DFT results

- substitutional aluminum on the silicon site in the vicinity of the polar-face 4H-SiC/SiO2 interface, 4H-SiC(000-1)/SiO2, C face, interface 2, 1.4 Å inside the SiC, site coordination 4 C: HSE06 hybrid DFT (remark: one site in one model; shallow levels aren't counted) stable charge state in the p-type limit (EF at the top of the 4H-SiC valence band) 0.00 e, stable charge state for EF at the 4H-SiC conduction band minimum -1 e